DFT results

TASK gives C interstitial near the nitrided SiO$_{2}$/4H-SiC interface on the polar (0001) and (000-1) faces (0.6 Å into the amorphous SiO2 from interface 2, the C face, (000-1), of 4H-SiC against nitrided SiO2, bonded to 1 C + 3 Si at charge +2, bonded to 1 C + 2 Si at charge -4) (remark: one site in one model; includes a wider rearrangement of the stack; the defect moves or rebonds away from this site; its depth differs with its charge; the same calculation in HSE06 missed its lab check) an effective Hubbard correlation energy U of the defect at charge 0 of 3.09 eV.
HISS gives C on Hf's site near the interface of monoclinic HfO2(001) on amorphous SiO2 (0.4 Å into the monoclinic HfO2 from interface 2, at a site bonded to 7 O) (remark: one site in one model; includes a wider rearrangement of the stack; involves a charge at which the stack's own anions bond to each other; the same calculation in HSE06 missed its lab check) an effective Hubbard correlation energy U of the defect at charge +1 of -0.05 eV.
HISS gives interstitial H in the near-interface region of the Al$_{2}$SiO$_{5}$/GaN(0001) system (2.8 Å into the amorphous Al2SiO5 from interface 2, the N face, (000-1), of GaN against Al2SiO5, bonded to 1 O at charge +1, bonded to 1 Al at charge -1) (remark: one site in one model; not converged with the cell's size; its depth differs with its charge; the same calculation in HSE06 missed its lab check) an effective Hubbard correlation energy U of the defect at charge 0 of -3.38 eV.
DFT-r2SCAN predicts that interstitial H near the interface of non-crystalline SiO$_{2}$ on β-Ga$_{2}$O$_{3}$(010) (0.6 Å into the amorphous SiO2 from interface 2, bonded to 1 O at charge +1, bonded to 1 Ga at charge -1) (remark: one site in one model; the same calculation in HSE06 missed its lab check) has an effective Hubbard correlation energy U of the defect at charge 0 of -3.86 eV.